First-principles data

Ru(0001) (clean surface), C atom (bonded to 3 H and C; one of 8 alike) of intact adsorbed Hf(OiPr)4, coverage 0.63 per nm² | RPBE ΔSCF on r²SCAN+rVV10 geometries (remark: not checked against measurements) | core-level C 1s binding-energy shift (relative to C bonded to 3 H and C in gaseous Hf(OiPr)4, after adding the adsorbate-free surface's work function) -0.76 eV
a shorted capacitor of tetragonal (P4mm) PbZr0.5Ti0.5O3 (001) between Ir(001) electrodes, 16 cation planes thick, ending in (Zr,Ti)O2 below and PbO above, ordered alloy, fcc Ir strained to fit the film, abrupt single-domain model, polarized toward the top interface, planes counted from the interface that the polarization points away from | r²SCAN+rVV10 (remark: not checked against measurements) | out-of-plane polar cation–anion displacement in cation layer 13 0.37 angstrom | out-of-plane polar cation–anion displacement in cation layer 14 0.48 angstrom | out-of-plane polar cation–anion displacement in cation layer 15 0.37 angstrom | out-of-plane polar cation–anion displacement in cation layer 16 0.53 angstrom
the reaction SiI4* → SiI3* + I* on Mo/Si-terminated tetragonal MoSi2(110) | RPBE//rev-vdW-DF2 (remark: the barrier may be too low, as DFT didn't follow the whole path) | activation energy (Ea) relative to the adsorbed reactant state 0.28 eV | transition-state level on the energy profile, with the gas-phase reactant as zero -1.20 eV
phosphosilicate glass (P/Si molar ratio 0.125, simulated as Si₃₂P₄O₇₄), reaction Si-O + H2S → Si-SH + H-O of one molecule with one Si-O bond, at one 1.62 Å bond picked for a low transition state, with the attacked Si bonded to 4 O, and the leaving O to 2 Si at an angle of 132° to the bond | PBE0-D3(BJ) on r²SCAN+rVV10 geometries (remark: the glass is a bond-switching model) | calculated Eg(Γ) before the molecule arrives 7.85 eV | calculated Γ-point electronic gap of the cell in the initial state (molecule in place, not yet reacted) 5.96 eV | calculated Eg (Γ point, TS) 7.20 eV | calculated Γ-point band gap of the product supercell 6.64 eV
bare Pnma-NiSi(010) (shortest cell edge along b), surface Si atom (bonded to 4 Ni and Si, and to Ta of the adsorbate; 0.1 Å above the adsorbate-free surface's top heavy atom) beside reacted TaF5 (split into F4Ta (on Si) and F (on Si)), coverage 0.89 per nm² | r²SCAN+rVV10 (remark: the thin slab distorts; the surface is metastable, as it has a lower form; other products may be lower) | smallest bond length d(Si–Ni) 2.25 angstrom | Si-Ni bond length (max) 2.42 angstrom | bond distance R(Si–Si) 2.50 angstrom | Si–Ta bond length to the adsorbate 2.52 angstrom
the gas-phase abstraction Ru(C2H5)Cp(CO)2 + F → Ru(CH3CH)Cp(CO)2 + HF | PW6B95-D3(BJ)//ωB97X-D3(BJ) (remark: the same calculation in ωB97M-V missed its lab check on transition metals' reaction enthalpies) | H(products) − H(reactants) at 298 K -159.1 kJ/mol
reaction Zr(C2H5)CpCl2* → ZrCpCl2* + C2H5* on Al-terminated D023-ZrAl3(110) | RPBE//rev-vdW-DF2 (remark: this method puts whole depositions too far uphill; a bond is so stretched that an adsorbate may be little more than its pieces) | energy of reaction with all species adsorbed separately -0.82 eV
neutral Si–N hydrolysis of Si(OH)₃-NHSiH₃ (Si3N4 cluster model) in water, 1 further explicit water, in pure water, associative path | r²SCAN-D4/SMD//B3LYP-D4 (remark: this method missed its lab check; in ωB97M-V/SMD it lies below a neighboring minimum, so is no barrier from that side) | Gibbs energy at 25 °C of the second transition state, where the silicon–nitrogen bond breaks, referenced to infinitely separated reactants 23.0 kJ/mol
chlorine-on-oxygen substitutional defect in amorphous indium-gallium-zinc oxide (In:Ga:Zn molar ratio of 3:1:1), at an O site originally bonded to Ga at 1.83 Å, In at 2.07 Å, In at 2.20 Å | DD-PBE0 (remark: a learned potential made the glass; not checked against measurements; one site in one model; one of its charges may have a lower form; includes a lasting rearrangement of the glass) | trap depth Ec − Et (+/-) -1.09 eV
amorphous In-Ga-Zn-O (In:Ga:Zn = 1:4:1), O atom (bonded to 3 Ga; 3.62 Å from the defect) at interstitial H (charge +1; as a hydroxyl; nearest metals Ga at 2.3 Å, Ga at 2.4 Å, Ga at 2.7 Å, Ga at 3.0 Å and Ga at 3.0 Å) | r2SCAN (remark: not checked against measurements; a learned potential made the glass; without the cell's charged background, about 0.2 eV higher per unit of positive charge; with the core hole its sign may differ) | O 1s XPS binding energy shift (initial-state approximation) referenced to the mean of all O sites in the defect-free film 0.53 eV | initial-state O 1s core-level binding energy shift relative to the same atom in the defect-free structure -0.11 eV
monoclinic HfO₂ in P2₁/c, no. 14, substitutional indium on the hafnium site paired with substitutional titanium on the hafnium site (In_Hf–Ti_Hf), charge 0, spin 1/2, about C1 symmetry, nucleus: Ti with 7 O at 1.89 to 2.27 Å, part of the defect, 2.05 Å from the atom with the most spin | r²SCAN on HSE06 geometries (remark: a lower, rearranged state exists) | atomic spin population (Voronoi partitioning) -0.035 electrons
Al1 N1 Ti2 in P6₃/mmc, no. 194, cadmium diffusion by exchange with a vacancy, on Al's site, paired with a vacancy of Al | r2SCAN (remark: this method missed its lab check) | diffusion activation energy at constant vacancy concentration 0.69 eV
diffusion of Ru along the coincidence interface between Rh(111) and N-terminated TiN(111), matched at 16:13 surface cells, rotated by 13.9°, TiN strained by -0.4% and -0.4% | RPBE (remark: the same calculation in r2SCAN missed its lab check; an idealized interface) | ΔE_sub of Ru relative to the most stable Ru state there 0.00 eV | excess energy of the Ru_Rh–V_Rh defect complex over the most favorable Ru state there 0.30 eV
4H-SiC in P63mc, P on Si's site next to a vacancy of Si, in its lowest form at each charge | DD-r²SCAN (remark: the spin is unsure; its two charges lie on unlike sites or axes; not checked against measurements) | trap level Et − Ev (0/-) 1.99 eV | pressure coefficient of ε(0/-1) − EV 5 meV/GPa | pressure coefficient of EC − ε(0/-1) -2 meV/GPa
dissociation of adsorbed CHNH₂ into CHNH* and H* on Si-terminated Mo₅Si₃(110) | r²SCAN+rVV10//rev-vdW-DF2 (remark: the same calculation in rev-vdW-DF2 missed its lab check) | activation energy (Ea) relative to the adsorbed reactant state 1.40 eV
alpha-quartz SiO₂ in P3₂21, no. 154, substitutional zirconium on the silicon site paired with hydrogen in an interstitial position (Zr_Si–Hᵢ), in its lowest form at each charge | HSE06 (remark: not checked against measurements) | ε(+1/-1) − E_VBM at ΔV/V = -1.5% (hydrostatic) 4.895 eV | ε(+1/-1) − E_VBM at ΔV/V = +1.5% (hydrostatic) 4.862 eV | ε(+1/-1) − E_VBM at -2% biaxial (001) strain 4.913 eV | ε(+1/-1) − E_VBM at +2% biaxial (001) strain 4.856 eV | (+1/-1) charge transition level above the VBM at -1% strain under uniaxial stress along [100], most favorable defect orientation 4.892 eV | (+1/-1) charge transition level above the VBM at +1% strain under uniaxial stress along [100], most favorable defect orientation 4.865 eV